Simulation summary

MgCd2HgS4 [I-42m] was studied in DFT-HSE06, where its strong optical absorption onset E_onset at 10 μm⁻¹ equals 3.685 eV, its reflectance R at λ = 589 nm equals 17.22 %, its refractive index at 589 nm equals 2.418, its extinction coefficient at 589 nm equals 0.004, its refractive index at 193 nm equals 2.493 and its extinction coefficient at 193 nm equals 1.105. Within DFT-PBEsol, La8As2Te4SeS [C2/m] is found to have a DOS within ~0.4 eV of E_F of 0.492 states/eV per atom, a Voigt–Reuss–Hill shear modulus of 34.85 GPa, an isotropic Young's modulus in the Voigt–Reuss–Hill (VRH) scheme of 89.33 GPa, a Poisson's ratio ν_H in the Hill approximation of 0.282, a polycrystalline longitudinal elastic wave velocity v_l of 4.184 km s⁻¹ and a transverse wave speed c_T in a polycrystalline solid of 2.306 km s⁻¹. Ca4Ir2N4PtRh [Fmmm] was studied in PET-OMat-S (machine-learned potential), where its Voigt–Reuss–Hill shear modulus equals 51.57 GPa, its isotropic Young's modulus in the Voigt–Reuss–Hill (VRH) scheme equals 133.3 GPa, its Poisson's ratio ν_H in the Hill approximation equals 0.293, its polycrystalline longitudinal elastic wave velocity v_l equals 4.896 km s⁻¹, its transverse wave speed c_T in a polycrystalline solid equals 2.649 km s⁻¹ and its θ_D from the mean sound velocity equals 342.8 K. Mo2Co3Si [P63/mmc] was studied in DFT-PBEsol, where its Voigt–Reuss–Hill shear modulus equals 159.3 GPa, its isotropic Young's modulus in the Voigt–Reuss–Hill (VRH) scheme equals 404.1 GPa, its elastic constant C11 equals 516.9 GPa, its elastic constant C12 equals 161.0 GPa, its elastic constant C13 equals 179.2 GPa and its elastic constant C33 equals 546.0 GPa. Within rev-vdW-DF2, CSe2 [P-3m1] is found to have a DOS within ~0.2 eV of E_F of 0.618 states/eV per atom, a Fermi velocity averaged over the Fermi surface of 5.816 10⁵ m/s and an energy relative to the R-3c phase of 585.7 meV atom⁻¹. Ag3Se4Te [Cmmm] (under uniaxial strain of -1% in the [001] direction) was studied in PET-OMat-S (machine-learned potential) (remark: doubtful: the cells may differ in a second way, such as a distortion that only some of them made, so their differences needn't come from the stated change), where its strain energy equals -4.887 meV atom⁻¹ and its uniaxial stress σ (positive in tension) equals 0.172 GPa. Within DFT-PBEsol, H5NaRb4 [R-3m] is found to have a ΔH_f of -0.16 eV atom⁻¹. AlNi4W [F-43m] (keeping the WMn4Al lattice) was studied in DFT-PBEsol, where its bulk modulus equals 231 GPa. Ca2Rh [I4/mcm] was studied in optB88-vdW, where its volume equals 25.3 Å^3/atom. Within PBEsol+SOC, C2Mn2Y [I4/mmm] (collinear AFM, moments changing sign from one (100) plane to the next) is found to have a net spin moment of 0.00 μB per atom. Within HSE06+BSE, Sr2MgO2I2 [C2/m] (+2% biaxial strain in the (001) plane, other dimensions held) is found to have an index of refraction n at a wavelength of 589 nm accounting for electron-hole attraction of 2.175. Within DFT-HSE06, FMgPPb [P4/nmm] (keeping the BaMgPF lattice) is found to have a computed E_g^dir of 1.593 eV. Within DFT-HSE06, Nb2MoRu [P4/mmm] is found to have a computed bandgap energy of 0.00 eV. CaSnS2 [Fd-3m] was studied in DFT (LDA) (remark: doubtful: it includes the strain energy of another functional's geometry), where its relative energy vs. P4/mmm ordering equals 50.28 meV atom⁻¹. Within PET-OMat-S (machine-learned potential), As4Bi5Te [Immm] is found to have a ΔH_f of 0.01 eV atom⁻¹. CuGaSb [I4mm] was studied in RPA@r2SCAN, where its ΔH_f equals 0.20 eV atom⁻¹.